Simulation summary

Calculations on the reaction B-C + HF → B-F + H-C of one molecule with one B-C bond in amorphous SiBCN with 8% H (modelled as Si28B24N54C8H10) (at one 1.78 Å bond picked as typical, with the attacked B bonded to 3 N and 1 C, and the leaving C to 3 B and 1 Si at angles of 81°, 94° and 122° to the bond, in the product) with r2SCAN+rVV10 (remark: the glass is a bond-switching model; the molecule splits at another bond first) yield a Bader charge on the attacked B atom of 2.28 e, a q_Bader(leaving C) of -2.08 e, a Bader effective charge of the F atom originating from the molecule of -0.86 e and a QTAIM charge of the transferred H atom of 0.05 e.